DFT results

- InTe in Fm-3m, +2% uniaxial strain along [110], other dimensions held: PBEsol R at 589 nm 57.08 %, optical constant n at 589 nm 4.638, extinction coefficient at 589 nm 3.382, optical constant n at 193 nm 1.170, extinction coefficient at 193 nm 2.204
- orthorhombic ReTaTe<sub>4</sub> in Amm2: r²SCAN+rVV10 R at 589 nm 36.55 %, optical constant n at 589 nm 3.670, extinction coefficient at 589 nm 1.153, optical constant n at 193 nm 1.561, extinction coefficient at 193 nm 2.152
- PtNi3SiGe in P-6m2, on the lattice of CoNi3SiGe: PBEsol R at 589 nm 48.86 %, optical constant n at 589 nm 2.430, extinction coefficient at 589 nm 2.691, optical constant n at 193 nm 2.042, extinction coefficient at 193 nm 1.885
- orthorhombic B<sub>4</sub>Mo<sub>3</sub>Pt in Pmmm, uniaxial [100] strain of +1.5%: optB88-vdW R at 589 nm 61.85 %, optical constant n at 589 nm 3.269, extinction coefficient at 589 nm 4.007, optical constant n at 193 nm 1.936, extinction coefficient at 193 nm 2.304
- tetragonal Ag<sub>3</sub>HfRhTi in P4mm: SCAN R at 589 nm 51.24 %, optical constant n at 589 nm 3.477, extinction coefficient at 589 nm 2.912, optical constant n at 193 nm 1.450, extinction coefficient at 193 nm 2.237
- monoclinic As<sub>3</sub>NRu<sub>2</sub> in Pm: r²SCAN R at 589 nm 47.40 %, optical constant n at 589 nm 4.776, extinction coefficient at 589 nm 1.720, optical constant n at 193 nm 1.737, extinction coefficient at 193 nm 2.729
- cubic CW in F-43m: LDA R at 589 nm 53.14 %, optical constant n at 589 nm 3.592, extinction coefficient at 589 nm 3.094, optical constant n at 193 nm 1.422, extinction coefficient at 193 nm 2.069
- tetragonal Cd<sub>3</sub>Pb<sub>3</sub>S<sub>2</sub>Te<sub>4</sub> in P4mm: r²SCAN R at 589 nm 49.72 %, optical constant n at 589 nm 4.711, extinction coefficient at 589 nm 2.204, optical constant n at 193 nm 1.263, extinction coefficient at 193 nm 1.608
- tetragonal Hf<sub>2</sub>Ru in I4/mmm: PBEsol R at 589 nm 49.95 %, optical constant n at 589 nm 4.105, extinction coefficient at 589 nm 2.597, optical constant n at 193 nm 1.315, extinction coefficient at 193 nm 2.414
- Pt5Cu in Cmmm, on the lattice of Pt5Au: r²SCAN R at 589 nm 73.98 %, optical constant n at 589 nm 2.025, extinction coefficient at 589 nm 4.688, optical constant n at 193 nm 1.612, extinction coefficient at 193 nm 1.467
- cubic Cl<sub>3</sub>Mo in Pm-3m, pressure: 0.5 GPa: MS-PBEl R at 589 nm 5.856 %, optical constant n at 589 nm 0.647, extinction coefficient at 589 nm 0.192, optical constant n at 193 nm 1.408, extinction coefficient at 193 nm 1.333
- CrFeIr2 in P2/m: r²SCAN (remark: doubtful) R at 589 nm 62.45 %, optical constant n at 589 nm 4.691, extinction coefficient at 589 nm 4.194, optical constant n at 193 nm 1.086, extinction coefficient at 193 nm 2.581
- TiRuCo2Si5 in P3m1: PBEsol R at 589 nm 52.88 %, optical constant n at 589 nm 3.731, extinction coefficient at 589 nm 3.047, optical constant n at 193 nm 1.966, extinction coefficient at 193 nm 2.664
- tetragonal Mo<sub>2</sub>Ru in I4/mmm: AM05 R at 589 nm 57.94 %, optical constant n at 589 nm 3.670, extinction coefficient at 589 nm 3.618, optical constant n at 193 nm 0.741, extinction coefficient at 193 nm 3.047
- A7 P in R-3m, -1% (0001) biaxial strain: r²SCAN+rVV10 R at 589 nm 58.53 %, optical constant n at 589 nm 4.497, extinction coefficient at 589 nm 3.628, optical constant n at 193 nm 1.391, extinction coefficient at 193 nm 3.269 [observed: unstrained P (I-43m): refractive index 2.1442 (at 589 nm, isotropic form)]
- Pb2RuTaO6 in P4/mmm: r²SCAN R at 589 nm 24.92 %, optical constant n at 589 nm 2.975, extinction coefficient at 589 nm 0.218, optical constant n at 193 nm 2.122, extinction coefficient at 193 nm 1.836
- Ge8S3Se4Te in P4/mmm: PBEsol R at 589 nm 70.08 %, optical constant n at 589 nm 4.817, extinction coefficient at 589 nm 5.528, optical constant n at 193 nm 1.267, extinction coefficient at 193 nm 1.625
- tetragonal FeO<sub>6</sub>Pb<sub>2</sub>Ta in P4/mmm, -3.6% (110) biaxial strain: OFR2 (remark: not the ground state; doubtful) R at 589 nm 22.98 %, optical constant n at 589 nm 2.813, extinction coefficient at 589 nm 0.262, optical constant n at 193 nm 1.991, extinction coefficient at 193 nm 1.829
- orthorhombic BCo in Pnma: r²SCAN R at 589 nm 60.63 %, optical constant n at 589 nm 3.185, optical constant n at 193 nm 2.112
- ZrTi2W in P4/mmm: LDA R at 589 nm 59.37 %, optical constant n at 589 nm 3.064, extinction coefficient at 589 nm 3.695, optical constant n at 193 nm 0.866, extinction coefficient at 193 nm 2.210
- cubic MnO<sub>6</sub>Sr<sub>2</sub>Ta in Fm-3m: r²SCAN R at 589 nm 7.279 %, optical constant n at 589 nm 1.738, extinction coefficient at 589 nm 0.034, optical constant n at 193 nm 1.821, extinction coefficient at 193 nm 1.476
- tetragonal AuCu<sub>2</sub>GaS<sub>4</sub> in I-42m, +2% (001) biaxial strain: optB88-vdW R at 589 nm 5.928 %, optical constant n at 589 nm 1.581, extinction coefficient at 589 nm 0.246, optical constant n at 193 nm 2.145, extinction coefficient at 193 nm 1.429
- trigonal MoS<sub>2</sub>Se<sub>4</sub>Sn<sub>2</sub> in P3m1, pressure: 4.5 GPa: rev-vdW-DF2 R at 589 nm 43.28 %, optical constant n at 589 nm 4.243, extinction coefficient at 589 nm 1.560, optical constant n at 193 nm 1.573, extinction coefficient at 193 nm 2.385
- RhSeSO8 in Cm: r²SCAN+D3(BJ) (remark: doubtful: it relaxed to a cell whose proportions differ from the given one's by over 8%) R at 589 nm 10.91 %, optical constant n at 589 nm 1.972, extinction coefficient at 589 nm 0.147, optical constant n at 193 nm 1.595, extinction coefficient at 193 nm 0.954
- tetragonal MoSi<sub>2</sub>Zr<sub>2</sub> in P4/mbm, +3.6% [110]/[001] shear strain: r²SCAN R at 589 nm 52.91 %, optical constant n at 589 nm 3.706, extinction coefficient at 589 nm 3.055, optical constant n at 193 nm 2.331, extinction coefficient at 193 nm 2.155
- cubic Pb<sub>3</sub>S<sub>4</sub>Zn in P-43m: PBEsol R at 589 nm 31.13 %, optical constant n at 589 nm 3.250, extinction coefficient at 589 nm 0.903, optical constant n at 193 nm 1.328, extinction coefficient at 193 nm 1.678
- monoclinic ordered HgSnS<sub>1.5</sub>Te<sub>0.5</sub> in Cm: PBEsol R at 589 nm 47.38 %, optical constant n at 589 nm 3.726, extinction coefficient at 589 nm 2.447, optical constant n at 193 nm 1.174, extinction coefficient at 193 nm 1.769
- rhombohedral Ag<sub>3</sub>Br<sub>8</sub>Cu in R-3m: OFR2 R at 589 nm 32.83 %, optical constant n at 589 nm 1.054, extinction coefficient at 589 nm 1.435, optical constant n at 193 nm 2.223, extinction coefficient at 193 nm 0.817
- rhombohedral FeMn<sub>2</sub>NiO<sub>6</sub> in R3, in the unit cell of FeNiTi<sub>2</sub>O<sub>6</sub>: PBEsol (remark: doubtful: the run may have ended in a false, metastable or unconverged electronic or spin state) R at 589 nm 39.77 %, optical constant n at 589 nm 2.429, extinction coefficient at 589 nm 2.091, optical constant n at 193 nm 1.464, extinction coefficient at 193 nm 1.516
- Ti3Fe4Ga in P4/mmm, +4.5% biaxial strain in the (001) plane: r²SCAN R at 589 nm 57.08 %, optical constant n at 193 nm 1.166
- orthorhombic NiPt in Amm2, uniaxial [001] strain of +1%: PBEsol R at 589 nm 69.79 %, optical constant n at 589 nm 2.443, extinction coefficient at 589 nm 4.527, optical constant n at 193 nm 1.417, extinction coefficient at 193 nm 1.584
- monoclinic Ni<sub>7</sub>V<sub>2</sub> in C2/m, in the unit cell of Ta<sub>2</sub>Ni<sub>7</sub>: r²SCAN R at 589 nm 69.51 %, optical constant n at 589 nm 3.067, extinction coefficient at 589 nm 4.867, optical constant n at 193 nm 1.147, extinction coefficient at 193 nm 2.148